First-principles data

PBEsol ΔSCF on r2SCAN+rVV10 geometries gives a surface Ir atom (bonded to H and 9 Ir; 0.1 Å above the adsorbate-free surface's top heavy atom) beside the adsorbed product of the step Et* → CH2=CH2* + H* (earlier: Et is adsorbed alone) on bare (111)-oriented iridium surface (coverage = 0.98/nm2) (remark: the product may have lower forms) a core-level Ir 4f7/2 binding energy (from the Fermi level, calibrated to one measured line) of 60.53 eV and a core-level Ir 4f7/2 binding-energy shift (relative to the substrate's own line) of -0.27 eV.